Calculated properties

Mg2HgS2Se (P3m1) / TPSS / electron band mass: 0.13 m_0
monoclinic TiSn<sub>3</sub>S<sub>4</sub>Se<sub>4</sub> (Cm), -1.5% [100] uniaxial strain / r2SCAN / atomic volume: 24.6 A^3/atom
Zr₂Pd₃AlCl₂ (I4̄m2, No. 119) / r2SCAN+D3(BJ)-ATM / DOS within ~0.2 eV of E<sub>F</sub>: 0.466 states/eV per atom
trigonal LaYO<sub>3</sub> (P3m1), under an applied pressure of 10 GPa / PET-OMat-S (machine-learned potential) / atomic volume: 14.1 A^3/atom